Simulation summary

Q: What does B1WC give for As2CoO6 (P-31m, no. 162)?
A: The net spin moment is 0.33 Bohr magnetons per atom.

Q: What does SevenNet-l3i5 (machine-learned potential) give for Au4PtY (F-43m, no. 216)?
A: The volume is 19.7 Å^3/atom.

Task: estimate the DFT-PBEsol result for Co4MnNi (P2/m, no. 10).
Answer: DOS within ~0.2 eV of EF 1.264 states/eV per atom, spin polarisation near the Fermi level -20.26 % and largest single-site spin moment (m_max) 2.173 μB

Q: What does DFT-r2SCAN give for Ge3Mg2 (C2/m, no. 12)?
A: The DOS within ~0.2 eV of EF is 0.383 states/eV per atom.

Task: estimate the DFT-r2SCAN result for CuINi2O6 (R3, no. 146).
Answer: unit-cell parameter a 5.150 Å, cell length c 14.00 Å, density 6.254 g cm⁻³ and average nearest-neighbor distance ⟨dNN⟩ 1.979 Å

Q: What does DFT (LDA) give for AlInSe3 (R3m)?
A: The enthalpy of formation is -0.64 eV/atom.

Q: What does DFT-HSE06 give for NiPd2Rh7 (C2, no. 5) (+1.6% biaxial strain in the (001) plane)?
A: The calculated energy band gap is 0.00 eV.

Q: What does rev-vdW-DF2 give for CCoIr2Mg (P4/mmm, no. 123)?
A: The volume is 12.6 Å^3/atom.